DFT results

* bare Mo(110) surface versus an amorphous Si3N4 surface with 4.3 NH2 per nm² and 4.3 NH per nm², initial uptake of Mo(CO)6 after the inhibitor aniline (100 Pa; a layer with a one-molecule gap in each cell wherever it stays), p_precursor = 10 Pa: transition-state theory on rev-vdW-DF2//r2SCAN+rVV10 (no better than guessing on published processes) (remark: this method missed its lab check on sticking probabilities; first steps on ideal surfaces, not a film's selectivity; one patch of a glass that a learned potential made; the slab has a lower form; this approach missed its lab check on selectivity; uptake on Mo(110) may be too high) log10 of the uptake rate ratio of Mo(110) to Si3N4 at 150 °C 13.2, log10 of the uptake rate ratio of Mo(110) to Si3N4 at 250 °C 11.5, log10 of the uptake rate ratio of Mo(110) to Si3N4 at 350 °C 10.3